VAg (Pmma)
functional: DFT-PBEsol
density of states within about 0.2 eV of the Fermi level: 0.960 states/eV per atom
mean Fermi velocity: 2.970 10⁵ m/s
shear modulus (Hill average): 44.00 GPa
Young's modulus (Hill average): 121.0 GPa
Drude plasma energy (mean over directions): 4.058 eV
resistivity times mean free path, ρλ (mean over directions): 10.66 10⁻¹⁶ Ω m²